First-principles data

DFT-PBE predicts that Ag1 Au6 Rb1 S4 [Cm, monoclinic] (-1% strain applied along the [010] axis) has a volume of 27.8 Å3/atom. DFT-PBE predicts that Cd1 O2 Sn1 [P4/nmm, tetragonal] (at a pressure of 3 GPa) has a calculated Eg of 0.00 eV. DFT-PBEsol predicts that ordered Ge0.5Si0.5O2 [P-421m, tetragonal] (under biaxial strain of +1.2% in the (100) plane) has a hole eff. mass (directional harmonic avg.) of 1.300 m_0 and an avg. in-plane stress (+ = tension) of 5.739 GPa. DFT-PBE gives ordered Ga0.75Al0.25As0.5Sb0.5 [P3m1, trigonal] a calculated Eg of 0.00 eV.